Calculated properties

- Si(001)-(2×1) with no spectator adsorbates around the reaction site, reaction H* + H* → H2(g) (recombinative desorption) at facing atoms of two dimer rows (Si-H and Si-H), 2.36 nm² cell: RPBE//r2SCAN+rVV10 (remark: not checked against measurements; a bare dimer is flat rather than buckled in some state; a state with two lone dangling bonds may have a lower, spin-polarized form) net reaction energy to the desorbed, separated products 1.29 eV
- wurtzite GaN (P63mc), Pt on Ga's site, with the pure elements as reservoirs: DFT-HSE06 (remark: a hybrid suits this metal reservoir poorly; not checked against measurements) E_form (EF at midgap) 5.64 eV, most stable charge state with the Fermi level at midgap 0.00 e, formation energy at the VBM for charge state +2 4.20 eV, formation energy at the VBM for charge state +1 4.67 eV, formation energy at the VBM for charge state 0 5.64 eV, formation energy at the VBM for charge state -1 8.02 eV
- gas-phase ion-pair dissociation e⁻ + GeH2(CF3) → GeH(CF3)⁺ + H⁻ + e⁻: CCSD(T)//ωB97X-D3(BJ) (remark: not checked against measurements) thermochemical threshold at 0 K 11.16 eV
- methylated a-SiO2 (SiOCH model) with 2.8 Si-CH3 and 1.4 OH per nm², reaction O-H* + Mo(cht)(CO)3 → O-Mo(CO)3(cht·H)* (Mo(cht)(CO)3 = tricarbonyl(cycloheptatriene)molybdenum), 1.45 nm² cell: rev-vdW-DF2//r2SCAN+rVV10 (remark: not checked against measurements; a structure isn't fully relaxed; one patch of a glass that a learned potential made; the slab may have a lower form) energy of the adsorbed products relative to the separated reactants -0.48 eV